NbGaF6 (Fm-3m, cubic) / DFT (PBEsol) / static dielectric constant κ 11.1
KNaPtAs2 (Cmcm, orthorhombic) / hybrid DFT (HSE06) / ΔHf -0.61 eV/atom